DFT results

When EtSH adsorbed on bare Pd(111) (coverage 0.95 per nm², intact) is calculated with vdW-DF2, the shortest bond from adsorbate S to surface Pd is 2.42 Å.